formula, space group, system, theory, remark, ⁶⁹Ga A-tensor eigenvalue of least magnitude [MHz], intermediate-magnitude principal value of the ⁶⁹Ga hyperfine tensor [MHz], ⁶⁹Ga A-tensor eigenvalue of largest magnitude [MHz]
GaN (gallium mononitride), -, "Mn–Si defect pair (Mn_Ga–Si_Ga), charge +1, spin 2, about Cs symmetry, nucleus: Ga with 4 N at 1.94 to 1.95 Å, 3.2 Å from the atom with the most spin, mean of 2 alike", hybrid DFT (HSE06), the isotropic part lacks core polarization, 15.1, 15.5, 19.1
β-gallium sesquioxide, "C2/m, no. 12", "Ca–H defect pair (Ca_Ga–H_i), charge +1, spin 1/2, on the Ga site with 6 O at a mean 2.00 Å, about C1 symmetry, nucleus: Ga with 6 O at 1.94 to 2.07 Å, 4.39 Å from the atom with the most spin", hybrid DFT (HSE06), the isotropic part lacks core polarization, -8.22, -10.5, -10.7
GaAs (gallium monoarsenide), -, "vanadium substitutional on Ga, charge -1, spin 3/2, about C3v symmetry, nucleus: Ga with 4 As at 2.42 to 2.46 Å, 4.15 Å from the atom with the most spin, mean of 3 alike", hybrid DFT (HSE06), the isotropic part lacks core polarization, 64.7, 64.9, 68.9